DFT results

PET-OMAD-S (machine-learned potential) gives TiNb3Al4 (Pm, no. 6) a formation energy of -0.28 eV atom⁻¹. r2SCAN+D3(BJ)-ATM predicts that La4AsPBr4 (C2/m, no. 12) has a formation energy of -2.19 eV atom⁻¹. DFT (PBEsol) predicts that K2AgRhF6 (Fm-3m, no. 225) has a formation energy of -1.96 eV atom⁻¹. DFT (PBEsol) predicts that CdMg2Se2Te (Cmc21, no. 36) has a formation energy of -0.90 eV atom⁻¹. DFT (LDA) predicts that B7NP6 (I-4m2, no. 119) (remark: doubtful: it includes the strain energy of another functional's geometry) has a formation energy of -0.41 eV atom⁻¹. MS-B86bl gives YAlF6 (Fm-3m, no. 225) a formation energy of -3.72 eV atom⁻¹. DFT (r2SCAN) gives LaHgHfP3 (P21/m) a formation energy of -0.96 eV atom⁻¹. hybrid DFT (HSE06) predicts that K4PdPtS4 (Cm, no. 8) has a formation energy of -1.06 eV atom⁻¹. PET-OMAD-S (machine-learned potential) predicts that Ba2SbBr (R-3m, no. 166) has a formation energy of -1.56 eV atom⁻¹. hybrid DFT (HSE06) gives V2Ir3Al (P4/mmm) (remark: doubtful: it includes the strain energy of another functional's geometry) a formation energy of -0.77 eV atom⁻¹. PET-MAD-S 1.6 (machine-learned potential) gives Al5P2Sb3 (C2) a formation energy of -0.40 eV atom⁻¹. hybrid DFT (HSE06) predicts that AgCuSn (Cc) (remark: doubtful: it includes the strain energy of another functional's geometry) has a formation energy of 0.08 eV atom⁻¹. PET-OMat-S (machine-learned potential) predicts that Ta2RhRu (P4/mmm, no. 123) has a formation energy of -0.36 eV atom⁻¹. r2SCAN+D3(BJ) gives Sb4SSe3Te2 (R3m, no. 160) a formation energy of -0.21 eV atom⁻¹. SevenNet-0 (machine-learned potential) predicts that Mg2SiSe4 (I-42m, no. 121) has a formation energy of -0.89 eV atom⁻¹. hybrid DFT (HSE06) predicts that LiAlSe2 (lithium aluminum selenide) (I-42d, no. 122) has a formation energy of -1.24 eV atom⁻¹. r2SCAN+SOC gives CuGe2Bi3 (Imm2) (remark: doubtful: it includes the strain energy of another functional's geometry) a formation energy of 0.26 eV atom⁻¹. SCAN+rVV10 predicts that Zr2TaNb5S12 (P1) (remark: doubtful: it includes the strain energy of another functional's geometry) has a formation energy of -1.33 eV atom⁻¹. MS0 predicts that Zr2Si (dizirconium silicide) (I4/mcm, no. 140) has a formation energy of -0.74 eV atom⁻¹. As measured, it has a formation enthalpy of -208.5 kJ/mol, or -0.7203 eV/atom (tetragonal). TM predicts that trigonal lithium hexafluorozirconate has a formation energy of -3.51 eV atom⁻¹. hybrid DFT (HSE06) gives AuInO2 (R-3m, no. 166) a formation energy of -1.00 eV atom⁻¹. DFT (PBEsol) gives Cu2HgSnS3Te (Cm, no. 8) a formation energy of -0.26 eV atom⁻¹. hybrid DFT (HSE06) gives Ga5As4Sb (I-4m2) a formation energy of -0.40 eV atom⁻¹. hybrid DFT (HSE06) gives Sc2HfGa5 (I4mm, no. 107) (remark: doubtful: it includes the strain energy of another functional's geometry) a formation energy of -0.56 eV atom⁻¹.